DFT results

rock-salt HfN (001), film thickness 11.2 Å
functional: PW91
vacuum work function: 2.3 eV
measured: HfN (Fm-3m): work function 3.7 eV

monoclinic TaAsP (010) in C2/m, film thickness 8.3 Å
functional: r2SCAN
vacuum work function: 4.7 eV